Computed values

Within r2SCAN, PbSeO4 (I41/a) is found to have a hole self-trapping energy of 0.25 eV and a hole polaron level depth (ε$_{pol}$ − E$_{VBM}$) of 1.45 eV.
Within r2SCAN, the (010) surface of CeMgN$_6$Zr$_3$ (P2$_1$/m, No. 11) is found to have a surface energy γ of 1.49 J/m².